Computed values

At the rev-vdW-DF2 level, N in a subsurface interstitial site of stepped Ir(211) (adsorbate density 5.5 N nm⁻² (4/cell), lowest-energy position of the weakest-bound atom for depths from 2.15 to 4.3 Å, remaining adsorbates on the surface) shows a maximum host-atom displacement induced by all N atoms in the cell of 0.43 angstrom and a lattice distortion energy of the host per cell, induced by all N atoms together of 3.02 eV.